Simulation summary

LDA (VWN) gives rocksalt HfN (space group Fm$\bar{3}$m) an electronic density of states near the Fermi level (within about 0.4 eV) of 0.296 states/eV per atom.